Calculated properties

Formula & System & Theory & Remark & Result \\
\hline
CHNH$_{2}$(a) → CNH$_{2}$(a) + H(a) on CoSi$_{2}$(110)-Co/Si & - & RPBE//rev-vdW-DF2 & not checked against measurements & ΔE$_{r}$ (each adsorbed species calculated separately) 0.41 eV \\
bare Cu(111) & reaction F* + SiF3* → SiF4 (ligand's removal by a reducing agent's fragment; following SiF4 → SiF3* + F*; the grafted Si is bonded to two Cu of the surface), 0.88 nm² cell & rev-vdW-DF2//r²SCAN+rVV10 & not checked against measurements & ΔE to the non-interacting products (reaction energy) -0.84 eV; E$_{rxn}$, adsorbed final state, no desorption 0.07 eV \\
OH-functionalized amorphous SiO$_{2}$ (4.1 groups/nm²) & reaction O-H* + O-Al(acac)2* → (O)2Al(acac)* + Hacac (later ligand exchange; following O-H* + Al(acac)3 → O-Al(acac)2* + Hacac; the grafted Al is bonded to one O of the surface), simulation cell of area 1.45 nm² & HSE06-D3(BJ)//r²SCAN+rVV10 & not checked against measurements; one patch of a glass that a learned potential made & E$_{rxn}$ to the separated products, at the best site found 1.69 eV \\
bare RuO$_{2}$(110) facet & reaction Ti(NMe2)4 → Ti(NMe2)3* + NMe2* (dissociative adsorption), surface supercell of 1.18 nm² & RPBE//r²SCAN+rVV10 & not checked against measurements; its electronic state is in doubt; other bonds change too; r2SCAN+rVV10's magnetism here may be an artefact & E(product) − E(separated reactants) 0.87 eV \\
decomposition SiClOCH(CH$_{3}$)$_{2}$* → CH$_{3}$CH(CH$_{3}$)O* + SiCl* on Si/Ti-terminated C54-structured TiSi$_{2}$(131) (axes a < b < c) & - & RPBE//rev-vdW-DF2 & not checked against measurements & ΔE$_{r}$ (each adsorbed species calculated separately) -0.25 eV \\
CHCHCHCHCCH$_{2}$C* → CHCCHCHCCH$_{2}$C* + H* on Ir(100) & - & rev-vdW-DF2 & not checked against measurements & ΔE$_{r}$ (each adsorbed species calculated separately) -0.67 eV \\
SiH$_{2}$SiH$_{2}$(ads) → 2 SiH$_{2}$(ads) on Mo$_{3}$Si(110) (Si-terminated) with a preadsorbed Cl coverage of 4.4 nm⁻² & A = 1.35 nm² & RPBE//rev-vdW-DF2 & not checked against measurements & ΔE$_{r}$ (each adsorbed species calculated separately) -0.28 eV \\
H-terminated Si$_{0.5}$Ge$_{0.5}$(100)-(2×1) with one H per dimer atom & etch step H2O2(g) → H2O (near the surface, with no covalent bond to it) + O (on a further Ge and a further Si), with the surface's Ge-Si parted (the first reaction of H2O2 near the Ge-Si dimer bond of (*Ge)(*Si)(*SiH)GeH), at a site with one Ge that starts bonded to H at 1.54, Si at 2.40, Si at 2.46 and Ge at 2.44 Å, 1.22 nm² cell & RPBE//r²SCAN+rVV10 & not checked against measurements; one random arrangement of the alloy & energy change on forming the product from the separated reactants -3.91 eV \\
reaction Cu(CH3C(O)CHC(CH2)O)(acac)* → Cu(acac)* + CH3C(O)CHC(CH2)O* on Al/Cu-terminated η2-CuAl(001) (axes b < c < a) & acac: acetylacetonate & optB88-vdW//rev-vdW-DF2 & this method puts whole depositions too far uphill & ΔE$_{r}$ (each adsorbed species calculated separately) -0.84 eV \\
Si(001) 2×1 surface without co-adsorbates & reaction NH2* → NH* + H* (decomposition of an adsorbed fragment; the group's H moves to a surface Si atom that is two bonds from its site, and its N atom bonds to a surface Si atom that is bonded to its site) at the two atoms of one dimer (Si-NH2 and Si-H), surface supercell of 2.36 nm² & HSE06-D3(BJ)//r²SCAN+rVV10 & not checked against measurements & reaction energy (negative = exothermic) 0.66 eV; best-site reaction energy to the product, among the sites sampled 0.00 eV \\
reaction MoH2Cp2* → MoH2(cyclo[CCHCHCHCH])(Cp)* + H* on Mo/Si-terminated tetragonal MoSi2(110) & - & RPBE//rev-vdW-DF2 & this method puts whole depositions too far uphill; an adsorbate's ring lies on the surface, and has nearly left its metal & ΔE$_{r}$ (each adsorbed species calculated separately) -0.66 eV \\
the reaction H2* + Cl* → HCl* + H* on Si-terminated IrSi(011) (axes b < a < c) precovered with 8.9 Cl per nm² & 1.57 nm² cell & RPBE//rev-vdW-DF2 & not checked against measurements & ΔE$_{r}$ (each adsorbed species calculated separately) -0.96 eV \\